Calculated properties

[v2-sregTM] Sn2Cu5S7 in C2, #5, (100)-plane biaxial strain: +1.2%: density of electronic states g(E) within roughly 0.4 eV on either side of the Fermi level = 0.398 states/eV per atom
[optB88-vdW] tetragonal LaVO4 in I41/amd, +2% uniaxial strain along [100] (remark: doubtful): hole effective mass (harmonic mean over directions) = 1.568 m_0